{"compound": "monoclinic HfO2", "system": "Ti on the Hf site paired with Sn on the Hf site, charge -1, spin 1/2, about C1 symmetry, nucleus: Hf with 7 O at 2.05 to 2.25 Å, 3.38 Å from the atom with the most spin", "method": "HSE06 hybrid DFT", "remark": "hardly checked against measurements for such a metal; the isotropic part lacks core polarization", "¹⁷⁷Hf HFC principal value Aii (lowest in magnitude) [MHz]": 9.32, "intermediate-magnitude principal value of the ¹⁷⁷Hf hyperfine tensor [MHz]": 9.82, "¹⁷⁷Hf principal hyperfine coupling constant (largest in magnitude) [MHz]": 10.3}